Calculated properties

amorphous SiO2 with 4.1 F per nm², B atom (in BCl2; bonded to 2 Cl, and to O of the surface) of reacted BCl3 (split into BCl2 (on O) and Cl (on Si)), coverage 0.69 per nm² by r2SCAN ΔSCF on r2SCAN+rVV10 geometries (remark: its lab check passed, but had no case like this; one small patch, and a learned potential made the glass; the surface is metastable, as it has a lower form; other products may be lower) => binding energy Eb of the boron 1s level with respect to the vacuum level of the surface without adsorbates (calibrated to one measured line) 199.64 eV
fluorinated α-Al2O3 (0001) surface with an F coverage of 15.3 nm⁻², ligand transfer F* + NbCl5 → Cl* + NbFCl4, which hands Cl to a top Al atom (originally bonded to 3 O and 3 F), surface area of 1.37 nm² per cell by r2SCAN+rVV10 (remark: a surface atom is also pulled from its site; the product has a lower form) => d(Cl–Al) of the new bond in the product 2.05 angstrom
anatase TiO2, Y(Ti)–H(i), charge 0, atom: O with 2 Ti at 1.91 to 1.92 Å and 1 Y at 2.24 Å, 2.2 Å from the defect by DFT (r2SCAN) => O Bader charge q (ground state) -1.19 e, Bader charge difference Δq of O (defective minus pristine crystal) -0.03 e
gas-phase reaction Ru(allyl)2(CO)2 + H2 → Ru(allyl)H(CO)2 + propene by r2SCAN-D4//PBE0-D3(BJ) (remark: not checked against measurements; oxidative addition wasn't searched) => single-step enthalpy of the transition state relative to separated reactants at 298 K 110.3 kJ mol⁻¹
O* on β-Si3N4(0001) covered with 6.0 OH and 6.0 NH per nm², surface concentration 0.67E14 cm-2 by RPBE-D3//r2SCAN+rVV10 (remark: not checked against measurements; the surface is metastable, as it has a lower form; a bond of the surface opens) => adsorption energy, negative when adsorption is favourable -2.24 eV, adsorption energy referenced to half a gas-phase O2 molecule 0.66 eV
isolated neutral S–Tc diatomic system, spin-polarized (unrestricted), lowest state found by scalar-relativistic r2SCAN => ⟨S^2⟩ at 2 Å separation 8.77
an isolated pair of neutral Ru and Ba atoms, lowest electronic state found, classical scattering by the repulsive part of the potential, Ba striking Ru at rest, by laboratory energy by scalar-relativistic r2SCAN (remark: not checked against measurements) => nuclear stopping cross section at 236 eV 591 eV Å², nuclear stopping cross section at 708 eV 1200 eV Å², nuclear stopping cross section at 2359 eV 2290 eV Å², nuclear stopping cross section at 7076 eV 3720 eV Å²
wurtzite AlN (space group P63mc), Cd(Al) center, charge -1, atom: Al with 4 N at 1.83 to 1.91 Å, 3.1 Å from the defect by HSE06 ΔSCF on r2SCAN geometries (remark: such values missed their lab check, which had only other elements) => Al 2p core-level binding energy shift from the defect-free crystal -0.67 eV